Calculated properties

Formula; Space group; Theory; Remark; Enthalpy of mixing ΔH_mix from the Pm-3m end members ScRu and TiRu [meV/atom]
ScTiRu2; #123; DFT-PBE; doubtful: it includes the strain energy of another functional's geometry; 1.615